Crystal & Symmetry & Functional & m_e* (DOS) [m_0] & N_C (300 K) [per cm³] & Energy distance from the lowest conduction band to the next [eV] & m_h [m_0] & Density of states effective mass of holes [m_0] & VB effective density of states at 300 K [per cm³] \\
\hline
SrIn2Se2S2 & No. 66 & r²SCAN+rVV10 & 0.30 & 4.1e+18 & 0.76 & 0.93 & 1.8 & 6.2e+19 \\